DD-PBE0 on HSE06 geometries gives Si on Hf's site next to Si on Hf's site in HfO2 in Pca21 (charge +1, spin 1/2, about C1 symmetry, nucleus: Si with 5 O at 1.69 to 1.81 Å, part of the defect, 1.81 Å from the atom with the most spin) (remark: a lower, rearranged state exists; the electron may be partly the host's own) an integrated spin magnetization in the atom's Voronoi volume of -0.013 electrons.
r²SCAN on HSE06 geometries predicts that the Al-B pair (Al_Si–B_Si) in β-silicon carbide (3C polytype, charge -1, spin 1/2, about Cs symmetry, nucleus: Si with 4 C at 1.88 to 1.90 Å, 1.89 Å from the atom with the most spin, mean of 2 alike) has an integrated spin magnetization in the atom's Voronoi volume of 0.003 electrons.
PBEsol on HSE06 geometries predicts that the Au-S pair (Au_Si–S_Si) in diamond cubic silicon in Fd-3m, cubic (charge 0, spin 1/2, about Cs symmetry, nucleus: Si with 3 Si at 2.32 to 2.34 Å and 1 Au at 2.35 Å, 2.35 Å from the atom with the most spin) has an integrated spin magnetization in the atom's Voronoi volume of 0.020 electrons.